Computed values

compound	symmetry	case	theory	remark	Eb(solute–vacancy), with Eb > 0 for attraction [eV]
Ni2Si	Pnma	Nb migration by the vacancy mechanism, on Ni's site, paired with a vacancy of Ni, axes b < a < c	DFT-r2SCAN	not checked against measurements	0.28
IrO2	P42/mnm	Sb migration by the vacancy mechanism, on Ir's site, paired with a vacancy of Ir	RPBE on r²SCAN geometries	not checked against measurements; a structure wasn't relaxed in its final electronic state	0.29